First-principles data

| Compound | Space group | Case | Theory | Remark | Result |
|---|---|---|---|---|---|
| Cs₂PbCl₂Br₂ | I4/mmm, no. 139 | - | DFT-LDA | doubtful: it includes the strain energy of another functional's geometry | ΔH_f -1.72 eV/atom |
| Nb3Co2Cu | P-3m1 | +1% uniaxial strain along [11-20] | MACE-MPA-0 (machine-learned potential) | - | lowest optical phonon frequency at Γ (imaginary shown as negative) 74.63 cm-1 |
| PtPdTl | C2/m, no. 12 | - | DFT (PBEsol) | without LO-TO splitting | highest phonon wavenumber at q = 0 (without LO–TO splitting) 171 cm-1 |
| SnSiC | P3̄m1, no. 164 | -1.5% [11̄00] uniaxial strain | r2SCAN meta-GGA | - | average lateral strain 0.262 % |
| yttrium fluorosulfide | Pnma, no. 62 | - | r2SCAN meta-GGA | - | maximum distance from S to its first-shell neighbors 3.046 angstrom |
| CuInGa₄Te₈ | P4̄2m, no. 111 | - | DFT (PBEsol) | - | computed band gap 0.28 eV |
| Cs₃Na₃P₂ | R3̄m, no. 166 | - | r2SCAN meta-GGA | doubtful | average electronic part of the relative permittivity 6.223; long-wavelength index of refraction (isotropic average) 2.495 |
| PdCo₃Si₄ | R3, no. 146 | - | DFT-LDA | - | density of states N(E) averaged over approximately E_F ± 0.2 eV 0.431 states/eV per atom |